OH-terminated amorphous SiO₂ (4.1 OH nm⁻²), reaction OH* + HexSH → C6H13S* + H2O (HexSH = hexanethiol), cell footprint 1.45 nm², gas pressure set to 10 Pa | transition-state theory on HSE06-D3(BJ)//r2SCAN+rVV10 (remark: not checked against measurements; one patch of a glass that a learned potential made; the slab has a lower form) | EA (Arrhenius) for volatile product desorption at 250 °C: 0.25 eV | common logarithm of k_des in s⁻¹ for the volatile product at 250 °C: 11.9